At the HSE06 level, TlGeP in P3m1, No. 156 (remark: without LO-TO splitting) shows a top optical phonon of 362 cm⁻¹.
According to PET-MAD-S 1.6 (machine-learned potential), Na3F2Cl in P-3m1, No. 164 (remark: without LO-TO splitting) has a top optical phonon of 320 cm⁻¹.
According to r2SCAN, ZrAuHg4 in P6/mmm (remark: without LO-TO splitting) has a top optical phonon of 131 cm⁻¹.
According to PBEsol, In4SbAs5 in Imm2 (remark: without LO-TO splitting) has a top optical phonon of 218 cm⁻¹.
According to MEAM (force field), VPt intermetallic in P4/mmm, No. 123 (+4.5% biaxial strain in the (100) plane) (remark: without LO-TO splitting) has a top optical phonon of 431 cm⁻¹.
According to PBEsol, AlInPAs in P-4m2, No. 115 (remark: without LO-TO splitting) has a top optical phonon of 401 cm⁻¹.
According to PBEsol, lanthanum gold oxide (LaAuO2) in R-3m, No. 166 (remark: without LO-TO splitting) has a top optical phonon of 639 cm⁻¹.
According to MACE-MPA-0 (machine-learned potential), NiPd5GeSi2 in Amm2 (remark: without LO-TO splitting) has a top optical phonon of 365 cm⁻¹.
According to PBEsol, magnesium cadmium zinc telluride (MgCd2Zn3Te6) in P3m1, No. 156 (remark: without LO-TO splitting) has a top optical phonon of 277 cm⁻¹.
According to PBEsol, hafnium tin antimonide (Hf2SnSb3) in P-4m2, No. 115 (remark: without LO-TO splitting) has a top optical phonon of 204 cm⁻¹.
At the HSE06 level, PbSrC4N4S4 in C2, No. 5 (remark: without LO-TO splitting) shows a top optical phonon of 2144 cm⁻¹.
According to PBEsol, nickel silver telluride (NiAgTe) in F-43m, No. 216 (remark: without LO-TO splitting) has a top optical phonon of 192 cm⁻¹.
At the HSE06 level, TaNb intermetallic in P21/m, No. 11 (remark: without LO-TO splitting) shows a top optical phonon of 192 cm⁻¹.
At the vdW-DF-C09 level, BaTaP2 in R-3m (remark: without LO-TO splitting) shows a top optical phonon of 358 cm⁻¹.
At the PET-MAD-S 1.6 (machine-learned potential) level, SrCsH2F in P4/mmm, No. 123 (remark: without LO-TO splitting) shows a top optical phonon of 1057 cm⁻¹.
According to HSE06, LiSc2TaO6 in R3 (+0.75% biaxial strain in the (0001) plane) (remark: without LO-TO splitting) has a top optical phonon of 756 cm⁻¹.
According to LDA, In4BiSb2Se in I-42m (+2% biaxial strain in the (100) plane) (remark: without LO-TO splitting) has a top optical phonon of 171 cm⁻¹.
At the r2SCAN level, Nb3Ru4Cu in I4/mmm (remark: without LO-TO splitting) shows a top optical phonon of 271 cm⁻¹.
According to r2SCAN, Zn4SSe2Te in I-42m, No. 121 (remark: without LO-TO splitting) has a top optical phonon of 292 cm⁻¹.
At the r2SCAN level, Sn2Ge2PAs3 in C2, No. 5 (remark: without LO-TO splitting) shows a top optical phonon of 338 cm⁻¹.
According to PBEsol, Zr2CoNi intermetallic in P21/m, No. 11 (+1% biaxial strain in the (001) plane) (remark: without LO-TO splitting) has a top optical phonon of 219 cm⁻¹.
According to PET-OMat-S (machine-learned potential), arsenopyrite-type FeAsTe (-2% uniaxial strain along [010]) (remark: without LO-TO splitting) has a top optical phonon of 322 cm⁻¹.
According to optB88-vdW, Ag2HOCl in P4mm (remark: without LO-TO splitting) has a top optical phonon of 3453 cm⁻¹.
At the PET-OMAD-S (machine-learned potential) level, Y3Ag2Al intermetallic in P-3m1, No. 164 (remark: without LO-TO splitting) shows a top optical phonon of 245 cm⁻¹.